DFT results

the gas-phase dissociative electron attachment e⁻ + GaH(OMe)2 → Ga(OMe)2⁻ + H | r2SCAN-D4//ωB97X-D3(BJ) (remark: not checked against measurements) | thermochemical threshold energy at 0 K: 1.15 eV
ion-pair dissociation of gaseous BiO into Bi⁺ and O⁻ by electron impact | PBE0-D3(BJ)//ωB97X-D3(BJ) (remark: not checked against measurements; an atom's spin-orbit lowering may be too small) | thermochemical threshold energy at 0 K: 9.46 eV
the gas-phase dissociative electron attachment e⁻ + NbO2Cl → NbOCl + O⁻ | B2GP-PLYP-D3(BJ)//ωB97X-D3(BJ) (remark: not checked against measurements) | thermochemical threshold energy at 0 K: 5.54 eV
gas-phase dissociative ionization e⁻ + RuCpH → RuH⁺ + Cp + 2 e⁻ | B2GP-PLYP-D3(BJ)//ωB97X-D3(BJ) (remark: not checked against measurements; a ground state's spin is unsure) | thermochemical threshold energy at 0 K: 12.27 eV
the gas-phase ion-pair formation e⁻ + Ni(OH)2 → Ni(OH)⁺ + OH⁻ + e⁻ | B2GP-PLYP-D3(BJ)//ωB97X-D3(BJ) (remark: not checked against measurements) | thermochemical threshold energy at 0 K: 10.75 eV
Br⁺ fragment ion production via e⁻ + IrClBr2 → IrClBr + Br⁺ + 2e⁻ in the gas phase | r2SCAN-D4//ωB97X-D3(BJ) (remark: not checked against measurements) | thermochemical threshold energy at 0 K: 14.12 eV
gas-phase ion-pair formation e⁻ + SiEt2Cl → SiEtCl⁻ + C2H5⁺ + e⁻ | ωB97M-V//ωB97X-D3(BJ) (remark: not checked against measurements) | thermochemical threshold energy at 0 K: 9.32 eV
electron-impact fragmentation of TiF(NH2) gas into the positive ion TiF⁺ and the negative ion NH2⁻ | r2SCAN-D4//ωB97X-D3(BJ) (remark: not checked against measurements) | thermochemical threshold energy at 0 K: 10.55 eV
gas-phase dissociative electron attachment e⁻ + MoCpH2 → MoCpH⁻ + H | B2GP-PLYP-D3(BJ)//ωB97X-D3(BJ) (remark: not checked against measurements) | thermochemical threshold energy at 0 K: 1.92 eV
reaction AsFCl2(g) + e⁻ → AsCl2(g) + F⁻(g) | r2SCAN-D4//ωB97X-D3(BJ) (remark: not checked against measurements) | thermochemical threshold energy at 0 K: 1.22 eV
ionizing electron–MnO(OH)2 collision producing MnO(OH) + OH⁺ + 2e in the gas phase | r2SCAN-D4//ωB97X-D3(BJ) (remark: not checked against measurements) | thermochemical threshold energy at 0 K: 16.78 eV
gas-phase dissociative ionization e⁻ + Si(O)MeCl → SiMeCl⁺ + O + 2 e⁻ | r2SCAN-D4//ωB97X-D3(BJ) (remark: not checked against measurements) | thermochemical threshold energy at 0 K: 14.60 eV
gas-phase dissociative electron attachment e⁻ + YEtCl2 → YCl2⁻ + C2H5 | r2SCAN-D4//ωB97X-D3(BJ) (remark: not checked against measurements) | thermochemical threshold energy at 0 K: 1.44 eV
the gas-phase dissociative ionization e⁻ + Ni(CNMe) → Ni⁺ + CNMe + 2 e⁻, CNMe: methyl isocyanide | B2GP-PLYP-D3(BJ)//ωB97X-D3(BJ) (remark: not checked against measurements) | thermochemical threshold energy at 0 K: 10.26 eV
dissociative electron ionisation of an isolated NiCl2(C2H4) molecule into NiCl2⁺, neutral C2H4 and 2 outgoing electrons | CCSD(T)//ωB97X-D3(BJ) (remark: not checked against measurements; a ground state's spin is unsure) | thermochemical threshold energy at 0 K: 12.21 eV
gas-phase dissociative ionization e⁻ + c-C2H4O → C2H3O (SMILES [CH]1CO1) + H⁺ + 2 e⁻, parent molecule: ethylene oxide | ωB97M-V//ωB97X-D3(BJ) | thermochemical threshold energy at 0 K: 17.87 eV
Br⁺ fragment ion production via e⁻ + IrCl3Br → IrCl3 + Br⁺ + 2e⁻ in the gas phase | B2GP-PLYP-D3(BJ)//ωB97X-D3(BJ) (remark: not checked against measurements; includes a large, rough spin-orbit shift; a ground state's spin is unsure) | thermochemical threshold energy at 0 K: 13.50 eV
reaction HfF3(NH2)(g) + e⁻ → HfF2(NH2)(g) + F⁻(g) | ωB97M-V//ωB97X-D3(BJ) (remark: not checked against measurements) | thermochemical threshold energy at 0 K: 3.60 eV
formation of the CoBr2⁺/Br⁻ ion pair in electron collisions with free CoBr3 molecules | B2GP-PLYP-D3(BJ)//ωB97X-D3(BJ) (remark: not checked against measurements; a ground state's spin is unsure) | thermochemical threshold energy at 0 K: 8.11 eV
formation of the SnFCl⁺/F⁻ ion pair in electron collisions with free SnF2Cl molecules | ωB97M-V//ωB97X-D3(BJ) (remark: not checked against measurements) | thermochemical threshold energy at 0 K: 9.83 eV
H⁺ fragment ion production via e⁻ + GeH3(SiH3) → GeH2(SiH3) + H⁺ + 2e⁻ in the gas phase | ωB97M-V//ωB97X-D3(BJ) (remark: not checked against measurements) | thermochemical threshold energy at 0 K: 16.89 eV
the gas-phase dissociative electron attachment e⁻ + GaF3(PMe3) → GaF3⁻ + PMe3 | r2SCAN-D4//ωB97X-D3(BJ) (remark: not checked against measurements) | thermochemical threshold energy at 0 K: -0.16 eV
ionizing electron–Ru(C6H6)(C4H6) collision producing Ru(C4H6) + C6H6⁺ + 2e in the gas phase, ligand: butadiene | PBE0-D3(BJ)//ωB97X-D3(BJ) (remark: not checked against measurements) | thermochemical threshold energy at 0 K: 12.05 eV
gas-phase dissociative electron attachment e⁻ + SiCpH → SiCp⁻ (rearranged) + H | ωB97M-V//ωB97X-D3(BJ) (remark: not checked against measurements; a ground state's spin is unsure) | thermochemical threshold energy at 0 K: 2.48 eV